First-principles data

compound  symmetry  case  functional  result
(010)-oriented CaAgGe₂O₆ surface  #15  terminated by 2 O, with Ag beneath  r²SCAN  shift of the outer O atoms toward the vacuum, relative to the slab midplane -0.09 Å
(110)-oriented perovskite ferrous titanate surface  -  Fe-terminated, with O and O beneath  r²SCAN+U  shift of the outer Fe atoms toward the vacuum, relative to the slab midplane -0.21 Å
(10-10)-oriented Ti₆Si₂B surface  #189  Ti-terminated, with Si beneath  r²SCAN  shift of the outer Ti atoms toward the vacuum, relative to the slab midplane -0.20 Å
(100)-oriented zinc(II) oxide surface  #216  terminated by a half layer of Zn, with O beneath  r²SCAN  shift of the outer Zn atoms toward the vacuum, relative to the slab midplane -0.65 Å
NaH2AsO4·H2O  P21/m  (100) surface, ending in half a plane of Na over 2 O  r²SCAN+rVV10  shift of the outer Na atoms toward the vacuum, relative to the slab midplane -0.52 Å
(010)-oriented Ca₂TaN₃ surface  #36  N-terminated, with Ca₂Ta beneath  r²SCAN  shift of the outer N atoms toward the vacuum, relative to the slab midplane 0.04 Å
(10-12)-oriented Y₄AlN₃ surface  #194  terminated by a half layer of Y, with N, Al, a half layer of Y, YN, a half layer of Y, Y, 2 N, N, Al, Y, a half layer of Y and YN beneath  r²SCAN  shift of the outer Y atoms toward the vacuum, relative to the slab midplane -0.19 Å
rubidium hexabromoantimonate(IV)  #225  (111) surface, RbBr₃-terminated, with Sb beneath  r²SCAN+rVV10  shift of the outer Br atoms toward the vacuum, relative to the slab midplane 0.00 Å; shift of the outer Rb atoms toward the vacuum, relative to the slab midplane -0.29 Å
(110)-oriented titanite-type CaGe₂O₅ surface  #15  O-terminated, with CaGeO beneath  r²SCAN  shift of the outer O atoms toward the vacuum, relative to the slab midplane -0.40 Å
(10-10)-oriented ScOsGe surface  #189  Sc-terminated, with Ge beneath  r²SCAN  shift of the outer Sc atoms toward the vacuum, relative to the slab midplane -0.12 Å
(101)-oriented Sc₄Te₄Se surface  #12  Sc₄Te₄Se-terminated, with Sc₄Te₄Se beneath  r²SCAN+rVV10  shift of the outer Se atoms toward the vacuum, relative to the slab midplane 0.04 Å
(100)-oriented ScPd₂Zn₂ surface  #12  terminated by a half layer of Sc, with Pd beneath  r²SCAN  shift of the outer Sc atoms toward the vacuum, relative to the slab midplane -0.28 Å
(010)-oriented C₄H₁₄MnN₈O₆ surface  #2  terminated by O (out of HO), with H (out of HO) and H beneath  r²SCAN+rVV10  shift of the outer O atoms toward the vacuum, relative to the slab midplane -0.08 Å
(100)-oriented Heusler Ru₂CrSn surface  -  terminated by a half layer of Ru, with CrSn beneath  r²SCAN  shift of the outer Ru atoms toward the vacuum, relative to the slab midplane -0.26 Å
(112)-oriented Hf₂Ni₃Rh₃ surface  #47  Hf₂Ni₃Rh₃-terminated, with Hf₂Ni₃Rh₃ beneath  r²SCAN  shift of the outer Ni atoms toward the vacuum, relative to the slab midplane -0.11 Å; shift of the outer Hf atoms toward the vacuum, relative to the slab midplane -0.06 Å; shift of the outer Rh atoms toward the vacuum, relative to the slab midplane -0.03 Å
Ba2MgUO6  Fm-3m  (110) surface, ending in half a plane of O over Ba2MgUO2  r²SCAN  shift of the outer O atoms toward the vacuum, relative to the slab midplane -0.20 Å
(100)-oriented Tb₂Mo₃Si₄ surface  #14  Si-terminated, with Tb beneath  r²SCAN  shift of the outer Si atoms toward the vacuum, relative to the slab midplane -0.03 Å
Sc₂(SeO₃)(SeO₄)(TeO₃)  #14  (10-1) surface, terminated by a half layer of O, with O, O, a half layer of O, 2 O, SeTe, O, Sc₂O₂, Se₂O₂, Sc₂O₂, O, SeTe, 2 O and 2 O beneath  r²SCAN  shift of the outer O atoms toward the vacuum, relative to the slab midplane 0.26 Å
(01-12)-oriented dolomite-type CaSn(BO₃)₂ surface  -  terminated by a half layer of O, with B, O, a half layer of O and CaSn beneath  r²SCAN  shift of the outer O atoms toward the vacuum, relative to the slab midplane -1.86 Å
(0001)-oriented platinum diselenide surface  #166  Se-terminated, with Pt beneath  r²SCAN+rVV10  shift of the outer Se atoms toward the vacuum, relative to the slab midplane 0.02 Å
(11-20)-oriented AuRuF₆ surface  #148  F-terminated, with F beneath  r²SCAN  shift of the outer F atoms toward the vacuum, relative to the slab midplane 0.10 Å
(001)-oriented CdZn₄Se₅ surface  #119  terminated by a half layer of Cd, with Se beneath  r²SCAN  shift of the outer Cd atoms toward the vacuum, relative to the slab midplane -1.26 Å
sarabauite (CaSb₁₀O₁₀S₆)  -  (001) surface, O-terminated, with S beneath  r²SCAN  shift of the outer O atoms toward the vacuum, relative to the slab midplane 0.03 Å
(11-1)-oriented LuWO₄ surface  #13  O-terminated, with 2 O beneath  r²SCAN+U  shift of the outer O atoms toward the vacuum, relative to the slab midplane -0.03 Å
(21-31)-oriented La₆MoO₁₂ surface  #148  O-terminated, with O and 2 O beneath  r²SCAN  shift of the outer O atoms toward the vacuum, relative to the slab midplane -0.40 Å
(001)-oriented AgZn₂InS₄ surface  #121  terminated by a half layer of Zn, with 2 S beneath  r²SCAN  shift of the outer Zn atoms toward the vacuum, relative to the slab midplane -1.12 Å
Sr3BiAlO6  P21/c  (010) surface, ending in O over SrBi  r²SCAN  shift of the outer O atoms toward the vacuum, relative to the slab midplane -0.25 Å
(011)-oriented LaCo₅ surface  #74  terminated by a half layer of Co, with La beneath  r²SCAN  shift of the outer Co atoms toward the vacuum, relative to the slab midplane -0.32 Å
(101)-oriented Sc₃PtSi₃ surface  #62  Pt-terminated, with Si and Sc beneath  r²SCAN  shift of the outer Pt atoms toward the vacuum, relative to the slab midplane -0.62 Å
(0001)-oriented Sc₄Pd₂CuGa surface  #166  terminated by a half layer of Cu, with Sc beneath  r²SCAN  shift of the outer Cu atoms toward the vacuum, relative to the slab midplane -0.43 Å
(11-1)-oriented GaS₂ surface  #2  S-terminated, with Ga beneath  r²SCAN+rVV10  shift of the outer S atoms toward the vacuum, relative to the slab midplane 0.40 Å
cubic SrSnO3  Pm-3m  (210) surface, ending in half a plane of SrO over SnO2  r²SCAN  shift of the outer Sr atoms toward the vacuum, relative to the slab midplane -0.22 Å; shift of the outer O atoms toward the vacuum, relative to the slab midplane -0.18 Å